Task: estimate the WC result for NaO12SbV4 [P-1] ((001) in-plane biaxial strain of +3%).
Answer: calculated smallest direct gap 1.618 eV

Task: estimate the GW (G₀W₀@r2SCAN) result for As2Ba3In2P2 [Cm] ((001) in-plane biaxial strain of -1.5%).
Answer: calculated smallest direct gap 0.966 eV

Task: estimate the PBE0 result for Hg5S3Se2 [Cm] (uniaxially strained by +2.4% along [010], zero transverse strain).
Answer: calculated smallest direct gap 0.610 eV

Q: What does hybrid DFT (HSE06) give for MgSc2SnO6 [P-6m2]?
A: The calculated smallest direct gap is 2.656 eV.

Task: estimate the HSE06@PBE result for GeHfN8Si4 [Pm].
Answer: calculated smallest direct gap 4.347 eV

Q: What does B1WC give for CdHfO3 [R-3]?
A: The calculated smallest direct gap is 4.490 eV.

Task: estimate the hybrid DFT (HSE06) result for AuNa3Te2 [I4132] (uniaxially strained by +3.6% along [111], zero transverse strain).
Answer: calculated smallest direct gap 2.862 eV, energy relative to the unstrained cell 3.064 meV/atom and uniaxial stress, positive in tension 0.963 GPa

Q: What does TASK give for CuScSe2 [R-3m]?
A: The calculated smallest direct gap is 2.111 eV.